VSi2 in P6222 by RPBE + defect scattering theory (remark: not checked against measurements; only the initial slope, as a whole at.% may add far less) => off-stoichiometry residual resistivity coefficient per at.% V excess, for V atoms occupying Si sites at low defect concentration 57.2 uOhm cm, residual resistivity per at.% excess Si in the dilute limit, with V vacancies as the compensating defect 98.5 uOhm cm